{"formula": "Cl atom adsorbed on the mixed Al/Ni-terminated NiAl(110) surface with 7.5 Cl/nm² preadsorbed", "case": "0.94 nm² of surface per periodic cell", "xc": "rev-vdW-DF2", "shortest interfacial Cl–Ni bond, adsorbate Cl to surface Ni [angstrom]": 2.37, "shortest interfacial Cl–Al bond, adsorbate Cl to surface Al [angstrom]": 2.49}